First-principles data

When Ni3PtSr2 (R-3m, no. 166) is calculated with MACE-MPA-0 (machine-learned potential), the shear modulus (Hill average) is 37.31 GPa, the Young's modulus (Hill average) is 97.88 GPa, the elastic constant C11 is 135.9 GPa, the elastic constant C12 is 57.15 GPa, the elastic constant C13 is 63.36 GPa and the elastic constant C33 is 140.8 GPa.